Computed values

compound	symmetry	case	observed	method	remark	result
rhombohedral Ti4C3Bi	#166	-	-	HSE06	-	density of states within about 0.2 eV of the Fermi level 0.598 states/eV per atom
Mg5Bi	R32	(10-10) surface, 8.0 Å film	-	r2SCAN+D3(BJ)-ATM	-	work function 3.44 eV
trigonal ZrTi2Pt9	#164	-	-	r²SCAN	-	density of states within about 0.4 eV of the Fermi level 0.538 states/eV per atom; energy of mixing from TiPt3 and ZrPt3 in the Pm-3m structure 9.452 meV/atom
SiO2	Ibam	Cu substituting for Si (site 1 of 2), 1 in 12	undoped SiO2 (amorphous): band gap = 9.1 eV	HSE06	-	calculated widest gap near the Fermi level 4.740 eV; calculated gap between filled and empty levels 1.902 eV; net spin moment of the cell 3 μB; largest spin moment on one atom 1.169 μB
Ti2AlC MAX phase	P63/mmc	Ge substituting for C, 1 in 8	-	r²SCAN	-	lattice constant a 3.109 Å; lattice constant c 13.77 Å; mean distance from the doped site to its 6 nearest neighbours 2.338 Å; change in volume per atom 3.914 %
hexagonal LaPtAs	#194	neutral V(Pt) defect, 24-atom cell	-	optB88-vdW	-	density of states within about 0.4 eV of the Fermi level 0.389 states/eV per atom
AlB2-type yttrium diboride	#191	Nb(Y) defect, 1 in 18	-	r²SCAN	-	substitution energy -0.50 eV
orthorhombic Pb2Sn4TeSSe4	#65	-	-	r²SCAN	-	formation energy -0.43 eV/atom
trigonal K3TiNb2O9	#164	neutral V(K) defect (site 1 of 2), 30-atom cell, from the pure elements	-	r²SCAN	-	formation energy 5.14 eV
triclinic Co7Ag	#1	-	-	GGA-PBEsol	-	density of states within about 0.4 eV of the Fermi level 0.993 states/eV per atom; spin polarisation near the Fermi level -60.35 %; largest spin moment on one atom 1.662 μB
La2Ag4InGa3	P-4m2	neutral La vacancy, 30-atom cell	-	GGA-PBEsol	-	density of states within about 0.4 eV of the Fermi level 0.572 states/eV per atom
CsNiBr3	P63/mmc	neutral Ni vacancy, 30-atom cell, from the pure elements	-	HSE06	doubtful: it includes the strain energy of another functional's geometry	formation energy 5.20 eV
monoclinic CaV3O8 (110) surface	#12	4.7 Å film	-	vdW-DF2	-	net magnetic moment 0.08 μB/atom
cubic Nb3Rh	#223	-	-	MACE-MPA-0 (machine-learned potential)	-	bulk modulus 194 GPa
monoclinic K2SrZn2Se3S	#8	-	-	SevenNet-0+D3(BJ) (machine-learned potential)	-	bulk modulus 25 GPa
tetragonal Rb2PBr5 (100) surface	#107	11.6 Å film	-	mBEEF	-	ionization energy 6.11 eV
orthorhombic Sn5Si7	#25	As(Si) defect (site 3 of 7), 1 in 14	-	r²SCAN	-	lattice constant a 4.184 Å; lattice constant b 4.208 Å; lattice constant c 17.69 Å; mean distance from the doped site to its 4 nearest neighbours 2.586 Å; change in volume per atom 0.656 %
cubic NpCo2	#227	neutral V(Np) defect, 24-atom cell	-	GGA-PBEsol	doubtful	mean outward shift of the defect site's first shell of neighbours -0.067 Å; largest shift of a host atom 0.271 Å
rhombohedral cerium gallate	#167	-	-	PBEsol+SOC	-	density of states within about 0.4 eV of the Fermi level 1.365 states/eV per atom; largest spin moment on one atom 0.905 μB; largest orbital moment on one atom, in size 1.156 μB
monoclinic KAgCdS2	#13	-	-	r²SCAN	-	lattice constant a 7.143 Å; lattice constant b 5.520 Å; lattice constant c 6.936 Å
magnesium aluminate spinel	#227	Zn(Mg) defect, 1 in 8	-	HSE06	-	calculated widest gap near the Fermi level 6.991 eV; calculated gap between filled and empty levels 6.991 eV
tetragonal Ti5Mn4Co	#123	neutral V(Ti) defect (site 2 of 3), 40-atom cell	-	r²SCAN	doubtful	density of states within about 0.4 eV of the Fermi level 0.848 states/eV per atom; spin polarisation near the Fermi level -43.19 %; net spin moment of the cell 19.21 μB; largest spin moment on one atom 2.826 μB
trigonal CdZn3S2Te2 (11-20) surface	#156	10.3 Å film	-	HISS+SOC	-	calculated band gap 2.49 eV
orthorhombic Hf2TaNbO8 (010) surface	#35	10.2 Å film	-	HSE06	doubtful: it includes the strain energy of another functional's geometry	surface energy 0.77 J/m2
V3Te	Pm-3n	Se substituting for Te, 1 in 8	-	MS-B86bl	-	density of states within about 0.4 eV of the Fermi level 0.620 states/eV per atom
tetragonal VW4O12	#139	neutral vanadium antisite on the tungsten site, 34-atom cell	-	r²SCAN	-	mean outward shift of the defect site's first shell of neighbours 0.019 Å; largest shift of a host atom 0.178 Å
monoclinic Nb2Mo3S7Se3	#8	two-dimensional crystal, 2 layers	-	rVV10	doubtful	work function 5.95 eV
Fe3SnGe	-	(10-11) surface slab, about 8 Å thick (on the ordered crystal's own axes)	-	mBEEF	-	net magnetic moment 1.33 μB/atom
hexagonal Y3NiZn2Al3 (10-10) surface	#189	18.0 Å film	-	r²SCAN	-	work function 3.00 eV
Mg3RuRh2Sn3	P-62m	neutral Mg interstitial, 27-atom cell, from the pure elements	-	rVV10	doubtful: it includes the strain energy of another functional's geometry	formation energy 2.07 eV
monoclinic Hf4NbC2N3	#8	-	-	PET-MAD-S 1.6 (machine-learned potential)	without LO-TO splitting	highest zone-center phonon frequency 610 cm-1
monoclinic InB4P5	#8	-	-	r²SCAN	-	density of states within about 0.4 eV of the Fermi level 0.054 states/eV per atom